{"compound": "Ru substituting for Sc at the Σ5 (310)[001] symmetric tilt grain boundary in L12 Al3Sc", "system": "substituting on the most compressed Sc site, one solute atom per 1.06 nm²", "method": "r²SCAN", "remark": "not checked against measurements", "segregation energy from a substitutional site in bulk Al3Sc (negative if bound) [eV]": -0.17}